{"formula": "bare TiN(100)", "case": "(1,3-cyclohexadiene)(p-cymene)ruthenium adsorbed on a full inhibitor layer of aniline (bound by aniline → C6H6N* + ½ H2; 4.5 per nm²), 1.78 nm² cell", "xc": "rev-vdW-DF2//r2SCAN+rVV10", "remark": "not checked against measurements", "molecular adsorption energy (negative if bound) [eV]": -0.55}